1. Al₃Ni₂ (P-3m1, no. 164), off-stoichiometric, +0.2 at.% Ni: RPBE + dilute-defect thermodynamics (remark: the same calculation in r2SCAN missed its lab check on diffusion in compounds; a lower path may exist) effective activation energy for diffusion along c via the Al antisite-vacancy pair at 300 °C (formation + migration) 4.82 eV, effective activation energy for diffusion along c via the Ni antisite-vacancy pair at 300 °C (formation + migration) 4.72 eV, effective diffusion activation energy parallel to c at 300 °C, divacancy mechanism, including formation and migration terms 4.29 eV, apparent activation energy for diffusion parallel to c by the Ni interstitial mechanism at 300 °C, formation and migration energies combined 4.59 eV
2. Cu3Al (Pmmn), 0.2 at.% excess Al, with the a axis shorter than b: PBEsol + dilute-defect thermodynamics (remark: the same calculation in r2SCAN missed its lab check on diffusion in compounds; a lower path may exist) Ea = E_f + Em for diffusion along [100] mediated by Al antisite-vacancy pairs at 300 °C, effective value 1.73 eV, Q2V,eff (∥ a, 300 °C), E_f,2V + Em,2V 3.68 eV
3. Al₅Mo (R-3c, no. 167), off-stoichiometric, +0.2 at.% Mo: r2SCAN + dilute-defect thermodynamics (remark: this method missed its lab check on diffusion in compounds; uses lower magnetic states in which it wasn't relaxed) effective activation energy for diffusion along c via the Al antisite-vacancy pair at 300 °C (formation + migration) 10.93 eV
4. Al3Ni (Pnma), 0.2 at.% excess Al: r2SCAN + dilute-defect thermodynamics (remark: this method missed its lab check on diffusion in compounds; a lower path may exist) Ea = E_f + Em for diffusion along [010] mediated by Al antisite-vacancy pairs at 300 °C, effective value 2.37 eV, Ea = E_f + Em for diffusion along [010] mediated by Ni antisite-vacancy pairs at 300 °C, effective value 5.43 eV
5. Al₂Ti (Cmmm, no. 65), 0.2 at.% off stoichiometry on the Ti-rich side, lattice constants a < b: r2SCAN + dilute-defect thermodynamics (remark: this method missed its lab check on diffusion in compounds; may not be converged with the cell's size; uses lower magnetic states in which it wasn't relaxed) Ea = E_f + Em for diffusion along [010] mediated by Al antisite-vacancy pairs at 300 °C, effective value 6.92 eV
6. Al₃Pt₂ (P-3m1, no. 164), off-stoichiometric, +0.2 at.% Al: RPBE + dilute-defect thermodynamics (remark: the same calculation in r2SCAN missed its lab check on diffusion in compounds; a lower path may exist) apparent basal-plane diffusion activation energy at 300 °C, Al antisite–vacancy complex mechanism, formation plus migration 2.29 eV, Q_eff for basal-plane diffusion via divacancies at 300 °C, E_f + Em 3.54 eV
7. AlRe₂ (I4/mmm, no. 139), off-stoichiometric, +0.2 at.% Re: RPBE + dilute-defect thermodynamics (remark: the same calculation in r2SCAN missed its lab check on diffusion in compounds; a lower path may exist) effective activation energy for diffusion along c via the Al antisite-vacancy pair at 300 °C (formation + migration) 8.69 eV, effective diffusion activation energy parallel to c at 300 °C, divacancy mechanism, including formation and migration terms 8.74 eV, apparent activation energy for diffusion parallel to c by the Al interstitial mechanism at 300 °C, formation and migration energies combined 9.10 eV, apparent activation energy for diffusion parallel to c by the Re interstitial mechanism at 300 °C, formation and migration energies combined 8.00 eV
8. AlCu (C2/m, no. 12), 0.2 at.% excess Al, monoclinic angle β = 125°: RPBE + dilute-defect thermodynamics (remark: the same calculation in r2SCAN missed its lab check on diffusion in compounds; a lower path may exist) Ea = E_f + Em for diffusion along [010] mediated by Al antisite-vacancy pairs at 300 °C, effective value 1.11 eV, Ea = E_f + Em for diffusion along [010] mediated by Cu antisite-vacancy pairs at 300 °C, effective value 2.90 eV
9. Al₃Os₂ (I4/mmm, no. 139), off-stoichiometric, +0.2 at.% Al: PBEsol + dilute-defect thermodynamics (remark: the same calculation in r2SCAN missed its lab check on diffusion in compounds; a lower path may exist; uses lower magnetic states in which it wasn't relaxed) effective activation energy for diffusion along c via the Al antisite-vacancy pair at 300 °C (formation + migration) 3.56 eV, effective activation energy for diffusion along c via the Os antisite-vacancy pair at 300 °C (formation + migration) 7.89 eV, effective diffusion activation energy parallel to c at 300 °C, divacancy mechanism, including formation and migration terms 6.90 eV, apparent activation energy for diffusion parallel to c by the Al interstitial mechanism at 300 °C, formation and migration energies combined 6.53 eV, apparent activation energy for diffusion parallel to c by the Os interstitial mechanism at 300 °C, formation and migration energies combined 8.24 eV
10. Al₃Ru₂ (I4/mmm, no. 139), off-stoichiometric, +0.2 at.% Ru: RPBE + dilute-defect thermodynamics (remark: the same calculation in r2SCAN missed its lab check on diffusion in compounds; uses lower magnetic states in which it wasn't relaxed) effective activation energy for diffusion along c via the Al antisite-vacancy pair at 300 °C (formation + migration) 9.05 eV
11. Al₃Zr (I4/mmm, no. 139), Al-rich by 0.2 at.%, D0_23 phase: RPBE + dilute-defect thermodynamics (remark: the same calculation in r2SCAN missed its lab check on diffusion in compounds; a lower path may exist) effective activation energy for diffusion along c via the Al antisite-vacancy pair at 300 °C (formation + migration) 4.54 eV, effective diffusion activation energy parallel to c at 300 °C, divacancy mechanism, including formation and migration terms 4.49 eV, apparent activation energy for diffusion parallel to c by the Al interstitial mechanism at 300 °C, formation and migration energies combined 2.99 eV, apparent activation energy for diffusion parallel to c by the Zr interstitial mechanism at 300 °C, formation and migration energies combined 8.92 eV